r²SCAN with semicore states run on a-InGaZnO4 model prepared by cooling at 3 K/ps, O atom (bonded to 3 In at 2.09 to 2.11 Å), defect-free, quenched sample 8 (remark: such values missed their lab check; a learned potential made the glass) finished: ¹⁷O quadrupole coupling C_Q (eQV_zz/h) = 2.96 MHz
r²SCAN run on indium zinc oxide (amorphous, 1 In per 1 Zn), O atom (neighbours Zn at 1.91 Å (which has 4 O), Zn at 2.00 Å (4 O), In at 2.11 Å (6 O); 2.09 Å from the defect) at an O vacancy holding one H (charge +1; as H on metal; the missing O was bonded to 1 In and 3 Zn; nearest metals Zn at 1.7 Å, In at 2.2 Å, Zn at 2.4 Å, Zn at 2.5 Å and In at 3.3 Å) (remark: such values missed their lab check; a learned potential made the glass) finished: ¹⁷O quadrupole coupling C_Q (eQV_zz/h) = 3.77 MHz, quadrupolar asymmetry = 0.72